{"compound": "monoclinic HfO2", "space_group": "P2_1/c, No. 14", "system": "P_O, O site, CN = 4 (Hf), d_avg = 2.20 Å, M = 0 μB (q = +3), 1 μB (q = +2), metastable at q = +2", "method": "HSE06", "remark": "it has rearranged away from the named sites; one charge is never the lowest (negative U); the host also self-traps holes; such energies were too low in their lab check", "vertical emission energy if radiative (hole capture at charge +2) [eV]": 3.31, "vertical photoionization energy (hole release from charge +3) [eV]": 5.50}